Calculated properties

BaPd2Sn (space group R-3m); r2SCAN; theoretical band-gap energy: 0.0 eV
Ca2PtSe (space group R-3m); PET-OMat-S+D3(BJ) (machine-learned potential); compression modulus: 52 GPa
CdZnMg2Se4 (space group Cm), +3% isotropic strain within the (010) plane; r2SCAN; lowest zone-centre optic mode frequency (negative when imaginary): 47.38 cm^-1; mean electronic dielectric constant ε∞: 5.242; n∞ (orientational average): 2.289
Fe2BaC2 (space group I4/mmm), +3% isotropic strain within the (001) plane; HSE06; theoretical band-gap energy: 0.0 eV
SnGaInLa (space group Pmmm); PET-OMAD-S (machine-learned potential); volume: 24 Å^3/atom
TiZrSr2N4 (space group P4mm); r2SCAN; lowest zone-centre optic mode frequency (negative when imaginary): 103.4 cm^-1
Bi3Zn4Ba2P (space group C222); SOGGA (remark: doubtful); D(E) averaged from about 0.2 eV below to about 0.2 eV above EF: 0.232 states/eV per atom
Hf2TaC2 (space group R-3m); PET-OMAD-S (machine-learned potential); volume: 14 Å^3/atom